Simulation summary

LDA run on MnZr3O (Pm-3m) finished: density of states within about 0.2 eV of the Fermi level = 0.909 states/eV per atom, spin polarisation near the Fermi level = -13.95 %, largest spin moment on one atom = 3.173 μB
HSE06 run on VCaO2H (P4/mmm) (remark: not the ground state; doubtful) finished: density of states within about 0.2 eV of the Fermi level = 0.251 states/eV per atom
LDA run on Hf2ScN (P63/mmc), +2.4% uniaxial strain along [11-20], other dimensions held finished: density of states within about 0.2 eV of the Fermi level = 1.036 states/eV per atom
LDA run on NiPt2Fe (P4/mmm), -1.5% uniaxial strain along [001] finished: density of states within about 0.2 eV of the Fermi level = 1.024 states/eV per atom, mean Fermi velocity = 2.884 10⁵ m/s, spin polarisation near the Fermi level = -54.98 %, largest spin moment on one atom = 3.058 μB
PBEsol run on ZrIrAuZn (I-4m2) finished: density of states within about 0.2 eV of the Fermi level = 0.355 states/eV per atom, mean Fermi velocity = 2.546 10⁵ m/s, shear modulus (Hill average) = 50.86 GPa, Young's modulus (Hill average) = 140.0 GPa, elastic constant C11 = 210.9 GPa, elastic constant C12 = 183.9 GPa
rev-vdW-DF2 run on Mg2CdPt3Zn2 (Immm) finished: density of states within about 0.2 eV of the Fermi level = 0.267 states/eV per atom
HISS run on CuBiO4 (Cmmm), +0.5% biaxial strain in the (001) plane (remark: doubtful: it relaxed to a cell whose proportions differ from the given one's by over 8%) finished: density of states within about 0.2 eV of the Fermi level = 0.150 states/eV per atom, energy relative to the unstrained cell = 0.569 meV/atom, mean in-plane stress, positive in tension = 1.588 GPa
HSE06 run on Ti2TaC2N (P3m1) finished: density of states within about 0.2 eV of the Fermi level = 0.261 states/eV per atom